A N<sub>O</sub> center in Ba<sub>2</sub>NiOsO<sub>6</sub> (Fm-3m, #225) (1 in every 24 substituted) was studied in DFT-r2SCAN, where its substitution energy equals 3.04 eV. Within MACE-MPA-0 (machine-learned potential), an Ir<sub>Co</sub> center (next to 4 Al and 4 Co) in Co<sub>3</sub>Al (Fm-3m, #225) (1 in every 24 substituted) is found to have a substitution energy of -0.34 eV. An Ag<sub>Nb</sub> center (site 3 of 3) in 4H-NbSe<sub>2</sub> (P-6m2, #187) (1 in every 12 substituted) was studied in optPBE-vdW, where its substitution energy equals 3.65 eV. Within r2SCAN-L, a Cs<sub>Ba</sub> center in BaW<sub>2</sub>O<sub>6</sub> (C2/m, #12) (1 in every 4 substituted) (remark: doubtful: it includes the strain energy of another functional's geometry) is found to have a substitution energy of 4.38 eV. Within DFT (LDA), Au substituting for Ge in Hf3Ge2 (P4/mbm) (1 in 12) (remark: doubtful: it includes the strain energy of another functional's geometry) is found to have a substitution energy of 1.17 eV. An Ag<sub>In</sub> center in RuIn<sub>2</sub> (P4/mmm, #123) (1 in every 16 substituted) was studied in PET-MAD-S 1.6 (machine-learned potential), where its substitution energy equals 0.93 eV. Within DFT-PBEsol, a Mo<sub>Ti</sub> center (site 1 of 2) in Ti<sub>4</sub>SnC<sub>2</sub>Se (P-6m2, #187) (1 in every 16 substituted) is found to have a substitution energy of 1.75 eV. Within DFT-r2SCAN, a P<sub>Se</sub> center in AgZn<sub>2</sub>GaSe<sub>4</sub> (I-42m, #121) (1 in every 16 substituted) is found to have a substitution energy of 1.70 eV. A vanadium atom occupying a titanium lattice site in Nb<sub>3</sub>TiC<sub>2</sub>Ge<sub>2</sub> (P3m1, #156) (1 in every 4 substituted) was studied in DFT-HSE06, where its substitution energy equals 0.77 eV. Within DFT-r2SCAN, a Zr<sub>Mo</sub> center in 2H-MoSe<sub>2</sub> (1 in every 8 substituted) (remark: doubtful: it includes the strain energy of another functional's geometry) is found to have a substitution energy of -0.72 eV. Within MACE-MPA-0 (machine-learned potential), a Ga<sub>Sn</sub> center in CuSn<sub>2</sub> (Fm-3m, #225) (1 in every 16 substituted) is found to have a substitution energy of -0.10 eV. Within DFT-PBEsol, a Cd<sub>Nb</sub> center in NbAs (I4<sub>1</sub>md, #109) (1 in every 18 substituted) (remark: doubtful) is found to have a substitution energy of 3.43 eV.